First-principles data

revTPSS predicts that BaPt4 in R-3m, rhombohedral has a formation energy per atom of -0.47 eV/atom.

r²SCAN predicts that the Cu2HgS3SeSn(20-1) surface in Cm, monoclinic has a γ_surf of 0.42 J/m^2.

r²SCAN gives ordered Na0.25Li0.75F in Pm-3m, cubic a formation energy per atom of -3.04 eV/atom.

r²SCAN predicts that the NiSc(210) surface in Pnma, orthorhombic (spin polarization neglected) has a work function of 3.57 eV.

r²SCAN predicts that rock-salt manganous oxide has a largest atom-resolved magnetic moment of 4.18 Bohr magnetons, a volume magnetization μ0M of 0.00 T and a lowest energy among non-FM spin configurations, referenced to FM of -117 meV per magnetic atom. When it is measured, the ordered moment is 4.58 μB (for Mn).

r²SCAN predicts that KVO3 in Pbcm has an energy gain upon hole self-trapping of 0.68 eV and a hole polaron level above the VBM of 1.68 eV.

r²SCAN predicts that BaInNOSc3 in P4/nmm, tetragonal has a formation energy per atom of -1.67 eV/atom.

r²SCAN gives Ni7PdSi8 in P-1 an incompressibility of 178 GPa.